r2SCAN gives strontium rhodium tantalum oxide (Sr₂RhTaO₆) in I4/m, tetragonal an enthalpy of formation of -2.75 eV atom⁻¹. r2SCAN gives AgBO₂ in I-42d, tetragonal an enthalpy of formation of -1.55 eV atom⁻¹. r2SCAN predicts that barium palladium arsenide (BaPd₂As₂) in I4/mmm, tetragonal has an enthalpy of formation of -0.85 eV atom⁻¹. r2SCAN gives Sm₃NaSiS₇ in P6₃, hexagonal an enthalpy of formation of -1.89 eV atom⁻¹.